When a Zn atom (bonded to 4 O; 2.57 Å from the defect) at interstitial H (charge -1; as a hydroxyl; nearest metals Zn at 2.4 Å, Zn at 2.4 Å, Zn at 2.5 Å, Zn at 2.6 Å and Zn at 2.6 Å) in amorphous In-Zn oxide (In:Zn = 1:5) is calculated with DFT (r2SCAN) (remark: not checked against measurements; a learned potential made the glass; it may ionize in a larger cell; metals trap two of the electrons, and in HSE06 such forms are almost never as stable as charge +1; includes a lasting rearrangement of the glass; without the cell's charged background, about 0.2 eV higher per unit of positive charge; with the core hole its sign may differ), the initial-state ΔBE(Zn 1s) vs. the Zn mean in the defect-free film is 0.33 eV and the initial-state Zn 1s core-level binding energy shift relative to the same atom in the defect-free structure is 0.28 eV.
We ran DFT (r2SCAN) on vacancy-mediated migration of Mg in hafnium nitride [Fm-3m] (substitutional on the Hf site, paired with V_Hf) (remark: not checked against measurements) and found that its vacancy–solute binding energy, positive for attraction is 0.02 eV.
We ran binary-encounter-Bethe (BEB) theory on G0W0 levels//ωB97X-D3(BJ) on gaseous Mo(CO)3 (name: tricarbonylmolybdenum) (remark: not checked against measurements) and found that its Maxwellian electron-impact ionization rate coefficient at T_e = 2 eV is 9.6e-16 m³/s, its Maxwellian electron-impact ionization rate coefficient at T_e = 3 eV is 5.4e-15 m³/s, its Maxwellian electron-impact ionization rate coefficient at T_e = 5 eV is 2.7e-14 m³/s and its Maxwellian electron-impact ionization rate coefficient at T_e = 10 eV is 1.2e-13 m³/s.
We ran RPBE//rev-vdW-DF2 on SiH₃CH₃* → SiH₂CH₃* + H* on a NiSi(111) slab (Ni/Si-terminated) with a preadsorbed EtCp coverage of 1.9 nm⁻² (simulation cell of 1.54 nm² in the surface plane) (remark: not checked against measurements) and found that its reaction energy E_rxn, non-interacting separate adsorbates is -1.37 eV.
When an N atom (bonded to 2 C and Si) of intact adsorbed SiH3(NiPr2) on bare (0001) face of beta-Si₃N₄ (adsorbed at a surface density of 0.67 × 10¹⁴ per cm²) is calculated with HSE06 ΔSCF on r²SCAN+rVV10 geometries (remark: not checked against measurements; the surface is metastable, as it has a lower form; at best metastable, as a reacted form is lower), the N 1s core-level shift with respect to gaseous SiH₃(NiPr₂) (its N bound to 2 C and Si) is 1.21 eV.
When the reaction Ge-Se + H2 → Ge-H + H-Se of one molecule with one Ge-Se bond in amorphous GeSe2 (at one 2.4 Å bond picked for a low product, with the attacked Ge bonded to 4 Se, and the leaving Se to 2 Ge at an angle of 79° to the bond, at the transition state) is calculated with r²SCAN+rVV10 (remark: a learned potential made the glass), the QTAIM charge of the attacked Ge center is 0.92 e, the atoms-in-molecules (AIM) net charge of the leaving selenium is -0.59 e, the atoms-in-molecules (AIM) net charge of the molecule's attacking hydrogen is -0.07 e and the QTAIM charge of the transferred H atom is 0.03 e.
When polar orthorhombic (Pca21) HfO2 with La on 6.25% of the cation sites and compensating vacancies on 1.56% of the O sites ((111) film at +1% biaxial strain, one quasi-random Hf30La2O63 cell, uniform polarization reversal with oxygen crossing the cation planes, through Pbcm) is calculated with DFT (r2SCAN) (remark: the same calculation in r2SCAN+rVV10 missed its lab check; real films switch at far lower fields), the intrinsic coercive field from the maximum slope of the switching path, forward is 19.2 MV/cm and the backward-switching intrinsic E_c, from the steepest gradient of the energy–polarization path is 18.2 MV/cm.
When an In atom (bonded to 5 O; 2.53 Å from the defect) at interstitial H (charge +1; as a hydroxyl; nearest metals In at 2.5 Å, In at 2.6 Å, Ga at 2.9 Å, In at 3.2 Å and In at 3.5 Å) in amorphous InGaZnO4 of low density (5.53 g/cm³) is calculated with DFT (r2SCAN) (remark: not checked against measurements; a learned potential made the glass; without the cell's charged background, about 0.2 eV higher per unit of positive charge; with the core hole its sign may differ), the initial-state ΔBE(In 1s) vs. the In mean in the defect-free film is -0.12 eV and the initial-state In 1s core-level binding energy shift relative to the same atom in the defect-free structure is 0.32 eV.
We ran DFT (r2SCAN) on GaSb [F-43m] (in shear on (110) along [1-10], other stresses relaxed) and found that its relative change in shear-plane spacing at 1.4% shear strain is 0.0 %, its relative change in shear-plane spacing at 3.5% shear strain is -0.1 %, its relative change in shear-plane spacing at 7% shear strain is -0.2 %, its relative change in shear-plane spacing at 10.5% shear strain is -0.5 %, its relative change in shear-plane spacing at 14% shear strain is -0.9 % and its relative change in shear-plane spacing at 17.5% shear strain is -1.5 %.
When a single Mn adatom on Al(100) is calculated with r²SCAN+rVV10 (remark: this method missed its lab check on metal adatoms), the atomic adsorption energy with respect to the isolated atom (negative means binding) is -2.669 eV.
When an O atom (neighbours In at 2.08 Å (which has 4 O), In at 2.26 Å (4 O), In at 2.26 Å (6 O); 2.29 Å from the defect) at an O vacancy (charge 0; the missing O was bonded to 4 In; nearest metals In at 1.8 Å, In at 1.9 Å, In at 2.3 Å, In at 2.8 Å and Zn at 3.8 Å) in amorphous In-Ga-Zn-O (In:Ga:Zn = 3:1:1) (spectral broadening 1 eV, measured ZnO peak used as the energy calibration standard) is calculated with r²SCAN with half a core hole (remark: such values missed their lab check; a learned potential made the glass; the structure isn't a minimum in HSE06; includes a lasting rearrangement of the glass), the O K-edge absorption onset at a cross section of 0.25 Mb is 529.60 eV, the O K-edge absorption centroid position in the 528–548 eV window is 537.81 eV, the O K-edge XAS peak position (1st of 3 peaks) is 530.5 eV, the position of the 2nd of 3 oxygen K-edge absorption peaks is 532.6 eV and the O K-edge photoabsorption peak location (no. 3 of 3) is 539.0 eV.
We ran r²SCAN with semicore states on an In atom (bonded to 6 O at 2.15 to 2.29 Å) in amorphous In-Ga-Zn-O (In:Ga:Zn = 3:2:1) (undefected host, quenched structure no. 7) (remark: such values missed their lab check, which had only other elements; a learned potential made the glass) and found that its ¹¹⁵In quadrupolar coupling constant C_Q is -83 MHz.
When an O atom (bonded to 2 In, 1 Ga and 1 Zn at 1.89 to 2.33 Å) in amorphous In-Ga-Zn oxide (In:Ga:Zn = 2:3:1) (defect-free, quenched sample 3) is calculated with LAK on r²SCAN geometries (remark: such values missed their lab check; a learned potential made the glass), the ¹⁷O quadrupole coupling constant (C_Q) is 2.96 MHz.
We ran hybrid DFT (HSE06) on the Ga-Ga pair (Ga(Sn)–Ga(Sn)) in cassiterite (tin dioxide) (charge -1, spin 1/2, about Cs symmetry, nucleus: Sn with 6 O at 2.06 to 2.09 Å, 4.76 Å from the atom with the most spin, mean of 2 alike) (remark: the isotropic part lacks core polarization) and found that its ¹¹⁹Sn isotropic hyperfine parameter is 11.2 MHz and its anisotropic ¹¹⁹Sn hyperfine coupling constant b (A∥ = a + 2b) is -0.94 MHz.
We ran rev-vdW-DF2 on the band of the O-H stretch of hydrogen-bonded OH bonded to two Hf (3 modes per cell) at the reacting site before the step O-H* + TiCl4 → O-TiCl3* + HCl on hydroxylated monoclinic HfO2(-111), with 2.3 terminal OH and 2.3 bridging OH per nm² (1.3 nm² cell) and found that its average length of the stretching bonds is 1.012 Å.
We ran r²SCAN with semicore states on an O atom (bonded to 2 Ga and 1 Zn at 1.83 to 1.88 Å) in amorphous Ga-Zn oxide (Ga:Zn = 1:2) (defect-free, quenched sample 5) (remark: such values missed their lab check; a learned potential made the glass) and found that its ¹⁷O quadrupole coupling constant (C_Q) is 5.80 MHz.